Calculated properties

Formula	Case	Theory	Remark	log10 reaction rate (s⁻¹ per free site, from gas, 1 Torr, 25 °C)	log10 reaction rate (s⁻¹ per free site, from gas, 1 Torr, 250 °C)	log10 reaction rate (s⁻¹ per free site, from gas, 1 Torr, 600 °C)	log10 of the elementary-step rate constant in s⁻¹ from the adsorbed state at T = 25 °C	log10 of the elementary-step rate constant in s⁻¹ from the adsorbed state at T = 250 °C	log10 of the elementary-step rate constant in s⁻¹ from the adsorbed state at T = 600 °C
amorphous SiO2 with 4.1 F per nm²	etch step (*O)2SiF2 + H2O(g) → (*O)SiF2(OH) + *OH (H2O breaking the Si-O back bond; once the site has reacted with 1 HF), at the Si that starts bonded to F at 1.56, F at 1.57, O at 1.60 and O at 1.60 Å, whose 1.60 Å bond breaks, 1.45 nm² cell	transition-state theory on r2SCAN+rVV10	this method missed its lab check on barriers; one patch of a glass that a learned potential made; one site of one small amorphous model; the surface is metastable, as it has a lower form	-8.5	-4.0	-1.5	-5.3	2.1	6.1